Calculations on Al1 Cd1 In1 O4 (space group R3m) with DFT (PBEsol) yield a lowest optical phonon at the zone centre (negative if imaginary) of 68.68 cm⁻¹. With MACE-MPA-0 (machine-learned potential), we obtain for Co1 Cu1 Pt1 (space group P3m1) a lowest optical phonon at the zone centre (negative if imaginary) of 82.45 cm⁻¹. With DFT (PBE), we obtain for ScGaO3 (space group C2/m) a lowest optical phonon at the zone centre (negative if imaginary) of 91.70 cm⁻¹. Calculations on Ag1 Ca2 Zn1 (space group Amm2) with DFT (PBEsol) yield a lowest optical phonon at the zone centre (negative if imaginary) of 89.19 cm⁻¹. With DFT (LDA), we obtain for Al1 As1 Ga1 Sb1 (space group R3m) a lowest optical phonon at the zone centre (negative if imaginary) of 57.11 cm⁻¹. Calculations on Cd1 Hg1 S3 Zn1 (space group P3m1) with MACE-MPA-0 (machine-learned potential) yield a lowest optical phonon at the zone centre (negative if imaginary) of 28.88 cm⁻¹. Calculations on C (space group Fmmm) with rVV10 yield a lowest optical phonon at the zone centre (negative if imaginary) of 861.1 cm⁻¹. With DFT (PBEsol), we obtain for Al1 Ga1 P1 Sb1 (space group R3m) a lowest optical phonon at the zone centre (negative if imaginary) of 56.18 cm⁻¹. With MACE-MPA-0+D3(BJ) (machine-learned potential), we obtain for Hf4 S10 Zr1 (space group C2/m) a lowest optical phonon at the zone centre (negative if imaginary) of 40.09 cm⁻¹. With SevenNet-0 (machine-learned potential), we obtain for F4 Mg1 Zn1 (space group Cmmm) a lowest optical phonon at the zone centre (negative if imaginary) of 80.33 cm⁻¹. With DFT (LDA), we obtain for Ge2 Sb1 V1 (space group R3m) a lowest optical phonon at the zone centre (negative if imaginary) of 86.18 cm⁻¹. With MACE-MPA-0 (machine-learned potential), we obtain for Al2 Co1 Ni1 (space group P2_1) a lowest optical phonon at the zone centre (negative if imaginary) of 139.2 cm⁻¹.